Simulation summary

crystal & symmetry & case & method & result \\
\hline
rhombohedral Al4Pt3Co & R3 & under 6 GPa & PBEsol & average volume per atom 13 Å³/atom \\
orthorhombic TaNa3Se2S2 & Fmm2 & - & r2SCAN+D3(BJ)-ATM & conduction-band effective mass 1.09 mₑ \\